When orthorhombic CaNb2O4(100) on tetragonal SrS2(001), fit 2 is calculated with r2SCAN+rVV10 with HSE06 band edges, the valence band lineup (CaNb2O4 measured from SrS2) is 1.09 eV and the conduction band lineup (CaNb2O4 measured from SrS2) is 0.804 eV.

We ran r2SCAN+rVV10 with HSE06 band edges on Cmc21 Gd3GaO6(110) on Cmc21 Si2N2O(100), fit 2 (remark: 4f levels left out) and found that its valence band lineup (Gd3GaO6 measured from Si2N2O) is 0.833 eV and its conduction band lineup (Gd3GaO6 measured from Si2N2O) is -0.492 eV.

When SiC(110) [F-43m] on rhombohedral CaCN2(01-12) is calculated with r2SCAN+rVV10 with HSE06 band edges, the valence band lineup (SiC measured from CaCN2) is 1.33 eV and the conduction band lineup (SiC measured from CaCN2) is -1.30 eV.

We ran r2SCAN+rVV10 with HSE06 band edges on cubic ErNiSb(110) on orthorhombic LaYO3(001) (remark: 4f levels left out) and found that its valence band lineup (ErNiSb measured from LaYO3) is 4.21 eV and its conduction band lineup (ErNiSb measured from LaYO3) is -1.75 eV.

When tetragonal InGaSb2(100) [zincblende (110)] on hexagonal CdS(10-10) is calculated with r2SCAN+rVV10 with HSE06 band edges, the valence band lineup (InGaSb2 measured from CdS) is 1.91 eV and the conduction band lineup (InGaSb2 measured from CdS) is -0.164 eV.

When orthorhombic MoO3(100) on γ-Sr2GeSe4(100) is calculated with r2SCAN+rVV10 with HSE06 band edges, the valence band lineup (MoO3 measured from Sr2GeSe4) is -1.11 eV and the conduction band lineup (MoO3 measured from Sr2GeSe4) is -0.541 eV.

We ran r2SCAN+rVV10 with HSE06 band edges on cubic RbAu(110) on tetragonal CuGaS2(101) and found that its valence band lineup (RbAu measured from CuGaS2) is 0.230 eV and its conduction band lineup (RbAu measured from CuGaS2) is -1.77 eV.

We ran r2SCAN+rVV10 with HSE06 band edges on orthorhombic Al4CO4(010) on cubic CuI(100) and found that its valence band lineup (Al4CO4 measured from CuI) is -3.41 eV and its conduction band lineup (Al4CO4 measured from CuI) is -0.754 eV.

When rhombohedral B6P(10-11) on rhombohedral GeTe(11-20) is calculated with r2SCAN+rVV10 with HSE06 band edges, the valence band lineup (B6P measured from GeTe) is -1.70 eV and the conduction band lineup (B6P measured from GeTe) is 0.802 eV.

When ilmenite-type CaSnO3(10-14) on tetragonal CuInS2(110), fit 2 is calculated with r2SCAN+rVV10 with HSE06 band edges, the valence band lineup (CaSnO3 measured from CuInS2) is -2.54 eV and the conduction band lineup (CaSnO3 measured from CuInS2) is 1.08 eV.

When Fm-3m KBr(100) on Cmcm Ca3VN3(100) is calculated with r2SCAN+rVV10 with HSE06 band edges, the valence band lineup (KBr measured from Ca3VN3) is -3.76 eV and the conduction band lineup (KBr measured from Ca3VN3) is -0.148 eV.

We ran r2SCAN+rVV10 with HSE06 band edges on tetragonal InGaSb2(100) [zincblende (110)] on InSe(0001) [P63/mmc] and found that its valence band lineup (InGaSb2 measured from InSe) is 1.21 eV and its conduction band lineup (InGaSb2 measured from InSe) is 0.203 eV.

When P-4m2 InGaP2(100) [zincblende (110)] on R-3m LaCuO2(01-12), fit 2 is calculated with r2SCAN+rVV10 with HSE06 band edges, the valence band lineup (InGaP2 measured from LaCuO2) is 0.920 eV and the conduction band lineup (InGaP2 measured from LaCuO2) is -1.12 eV.

When Pnnm PtO2(100) on Pn-3m SiC2N4(100), fit 2 is calculated with r2SCAN+rVV10 with HSE06 band edges, the valence band lineup (PtO2 measured from SiC2N4) is 0.0592 eV and the conduction band lineup (PtO2 measured from SiC2N4) is -3.39 eV.

When F-43m GaSb(110) on C2/m AlNbO4(110) is calculated with r2SCAN+rVV10 with HSE06 band edges, the valence band lineup (GaSb measured from AlNbO4) is 4.04 eV and the conduction band lineup (GaSb measured from AlNbO4) is -0.460 eV.

We ran r2SCAN+rVV10 with HSE06 band edges on cubic ZnGa2O4(111) on orthorhombic ScAlN2(100) [wurtzite (11-20)], fit 2 and found that its valence band lineup (ZnGa2O4 measured from ScAlN2) is -3.23 eV and its conduction band lineup (ZnGa2O4 measured from ScAlN2) is -3.02 eV.

We ran r2SCAN+rVV10 with HSE06 band edges on orthorhombic SrZnO2(001) on hexagonal MoSe2(0001) and found that its valence band lineup (SrZnO2 measured from MoSe2) is -1.37 eV and its conduction band lineup (SrZnO2 measured from MoSe2) is 1.08 eV.

When cubic Mg3NF3(100) on cubic SrZrO3(100) is calculated with r2SCAN+rVV10 with HSE06 band edges, the valence band lineup (Mg3NF3 measured from SrZrO3) is 0.284 eV and the conduction band lineup (Mg3NF3 measured from SrZrO3) is 0.918 eV.

When orthorhombic CsS(011) on trigonal ZrS2(0001) is calculated with r2SCAN+rVV10 with HSE06 band edges, the valence band lineup (CsS measured from ZrS2) is 0.969 eV and the conduction band lineup (CsS measured from ZrS2) is 2.00 eV.

We ran r2SCAN+rVV10 with HSE06 band edges on orthorhombic YF3(101) on hexagonal CdSe(11-20) and found that its valence band lineup (YF3 measured from CdSe) is -5.11 eV and its conduction band lineup (YF3 measured from CdSe) is 3.74 eV.

When P63mc MgTe(11-20) on Pnma Sb2S3(101) is calculated with r2SCAN+rVV10 with HSE06 band edges, the valence band lineup (MgTe measured from Sb2S3) is 0.0388 eV and the conduction band lineup (MgTe measured from Sb2S3) is 1.37 eV.

We ran r2SCAN+rVV10 with HSE06 band edges on orthorhombic Ag3PS4(100) on tetragonal SnO2(110) and found that its valence band lineup (Ag3PS4 measured from SnO2) is 1.97 eV and its conduction band lineup (Ag3PS4 measured from SnO2) is 1.42 eV.

We ran r2SCAN+rVV10 with HSE06 band edges on Fm-3m GeTe(100) on P63/mmc InSe(0001), fit 2 and found that its valence band lineup (GeTe measured from InSe) is 1.40 eV and its conduction band lineup (GeTe measured from InSe) is 0.555 eV.

When Fd-3m Ge(100) on F-43m AlSb(100) is calculated with r2SCAN+rVV10 with HSE06 band edges, the valence band lineup (Ge measured from AlSb) is 0.696 eV and the conduction band lineup (Ge measured from AlSb) is -0.187 eV.

When Pm-3m Na3OCl(100) on Fm-3m SrSe(100) is calculated with r2SCAN+rVV10 with HSE06 band edges, the valence band lineup (Na3OCl measured from SrSe) is -0.926 eV and the conduction band lineup (Na3OCl measured from SrSe) is -0.205 eV.

We ran r2SCAN+rVV10 with HSE06 band edges on Nowotny–Juza LiZnN(110) on tetragonal GeO2(110), fit 2 and found that its valence band lineup (LiZnN measured from GeO2) is 3.44 eV and its conduction band lineup (LiZnN measured from GeO2) is 1.59 eV.

We ran r2SCAN+rVV10 with HSE06 band edges on TiO2(101) [P42/mnm] on hexagonal SrAgP(10-12) and found that its valence band lineup (TiO2 measured from SrAgP) is -3.17 eV and its conduction band lineup (TiO2 measured from SrAgP) is -0.742 eV.

When F-43m InSb(110) on Fm-3m SnTe(110) is calculated with r2SCAN+rVV10 with HSE06 band edges, the valence band lineup (InSb measured from SnTe) is -0.149 eV and the conduction band lineup (InSb measured from SnTe) is -0.315 eV.

When P63/mmc MoS2(0001) on P4/nmm BaHBr(001) is calculated with r2SCAN+rVV10 with HSE06 band edges, the valence band lineup (MoS2 measured from BaHBr) is 0.435 eV and the conduction band lineup (MoS2 measured from BaHBr) is -2.20 eV.

When cubic GaAs(100) on rock-salt NiO(100) is calculated with r2SCAN+rVV10 with HSE06 band edges, the valence band lineup (GaAs measured from NiO) is 1.84 eV and the conduction band lineup (GaAs measured from NiO) is -1.48 eV.

When rhombohedral InSe(0001) on trigonal Rb2PtC2(11-20) is calculated with r2SCAN+rVV10 with HSE06 band edges, the valence band lineup (InSe measured from Rb2PtC2) is -1.29 eV and the conduction band lineup (InSe measured from Rb2PtC2) is -1.65 eV.

When tetragonal MnF2(100) on rhombohedral Al2O3(01-12) is calculated with r2SCAN+rVV10 with HSE06 band edges, the valence band lineup (MnF2 measured from Al2O3) is 1.82 eV and the conduction band lineup (MnF2 measured from Al2O3) is -1.56 eV.